First-principles data

crystal & system & functional & remark & ν_res, lowest resonant scattering frequency of phonons, sharp or broad, from phase shifts [THz] \\
\hline
3C-silicon carbide & Mg_C defect, q = +4, off-site relaxation to a geometry resembling Mg_i + neighboring vacancy & PBEsol (partly with r2SCAN force constants) + T-matrix & not checked against measurements; the defect's scattering is probably a little low; a charged defect's resonance can depend on the cell's size; from a small supercell, whose images affect the defect strongly & 4.0 \\
cubic gallium arsenide & Bi_As defect, electrically neutral & r2SCAN + T-matrix & not checked against measurements & 1.7 \\